DFT results

According to PBEsol, a neutral Al vacancy (2-fold site) in BaPd2Al9 in P6/mmm (24-atom cell) has a near-Fermi-level density of states (DOS, window half-width ≈ 0.4 eV) of 0.274 states/eV per atom.

At the PBEsol level, a (010)-oriented surface of Ag$_{2}$PdF$_{4}$ in P2$_{1}$/c (4.4 Å film) shows a surface energy per unit area of 0.22 J/m².